Cs3Ba2SbBr4 in R-3m; DFT (r2SCAN); net moment 0.00 μB/atom
La₂AgAl in No. 225; DFT-PBE; net moment 0.00 μB/atom